First-principles data

We ran r²SCAN on the C–Ti complex (C(O)–Ti(Hf)) in m-hafnium oxide (O site (3 × Hf, 2.04–2.14 Å), q = +2) and found that its q_Bader(O) at 3.4 Å from the defect centre (mean of 2 atoms, lower-valued of 2 distinct sets there) is -1.33 e, its partial charge q from Bader analysis of one O atom 3.4 Å away from the defect center, the higher in signed value of 2 types there is -1.29 e, its Bader partial charge q on one hafnium atom lying 4.1 Å from the defect center is 2.66 e and its Bader partial charge q on one oxygen atom lying 4.2 Å from the defect center is -1.35 e.